* ordered Al2Se0.5S2.5 (space group #8): HSE06+D3(BJ) average electron effective mass 0.51 m₀